Compound & Symmetry & System & Theory & Result \\
\hline
In$_{2}$AlP$_{3}$ & P6$_{3}$mc, hexagonal & - & r2SCAN meta-GGA & volume 23.9 Å³ per atom \\
YAgNiGe$_{2}$ & I$\bar{4}$m2, tetragonal & - & r2SCAN+rVV10 & density of states within about 0.2 eV of the Fermi level 0.393 states/eV per atom \\
RbIn4I5 & I4/m & +2.25% biaxial strain in the (001) plane, other dimensions held & DFT (PBEsol) & lowest optical phonon at the zone centre (negative if imaginary) 23.13 cm⁻¹ \\
hexagonal delafossite YCuO$_{2}$ & - & - & WC & calculated smallest direct gap 2.719 eV \\